Calculated properties

[PBE0-D3(BJ)] gaseous Mo(NMe2)4: μ = 0.00 D, orbital energy of the HOMO = -3.98 eV, computed HOMO–LUMO gap = 3.64 eV, zero-point correction = 857.1 kJ mol⁻¹, molar entropy under standard conditions of pressure, 298 K = 585 J/(mol K), strongest IR band position (harmonic) = 2972 cm⁻¹
[scalar-relativistic r2SCAN] isolated Li⁰–Tc⁰ atom pair, lowest electronic state found, positive if the Tc end is positive: dipole moment μ at an interatomic distance of 0.35 Å = 1.02 D, dipole moment μ at an interatomic distance of 0.4 Å = 1.09 D, dipole moment μ at an interatomic distance of 0.45 Å = 1.92 D, dipole moment μ at an interatomic distance of 0.5 Å = 2.19 D, dipole moment μ at an interatomic distance of 0.6 Å = 2.62 D, dipole moment μ at an interatomic distance of 0.7 Å = 2.82 D
[scalar-relativistic r2SCAN] isolated K⁰–Sn⁰ atom pair, lowest electronic state found, positive if the Sn end is positive: dipole moment μ at an interatomic distance of 1.2 Å = -6.40 D, dipole moment μ at an interatomic distance of 1.3 Å = -6.72 D, dipole moment μ at an interatomic distance of 1.4 Å = -6.85 D, dipole moment μ at an interatomic distance of 1.5 Å = -6.88 D, dipole moment μ at an interatomic distance of 1.6 Å = -6.86 D, dipole moment μ at an interatomic distance of 1.8 Å = -6.80 D
[ωB97M-V without VV10//ωB97X-D3(BJ)] gaseous TiCpBr, name: bromo(cyclopentadienyl)titanium: dipole moment μ = 3.59 D
[ωB97M-V without VV10//ωB97X-D3(BJ)] gaseous B(SMe)3, name: tris(methanethiolato)borane: dipole moment μ = 0.01 D
[scalar-relativistic r2SCAN] isolated Zn⁰–Y⁰ atom pair, lowest electronic state found, positive if the Y end is positive: dipole moment μ at an interatomic distance of 0.6 Å = 3.87 D, dipole moment μ at an interatomic distance of 0.7 Å = 4.40 D, dipole moment μ at an interatomic distance of 0.8 Å = 4.93 D, dipole moment μ at an interatomic distance of 0.9 Å = 5.41 D, dipole moment μ at an interatomic distance of 1 Å = 5.77 D, dipole moment μ at an interatomic distance of 1.1 Å = 5.97 D
[ωB97M-V without VV10//ωB97X-D3(BJ)] gaseous RuMe4, name: tetramethylruthenium: dipole moment μ = 0.00 D
[ωB97M-V without VV10//ωB97X-D3(BJ)] gaseous CrCl4, name: chromium tetrachloride: dipole moment μ = 0.00 D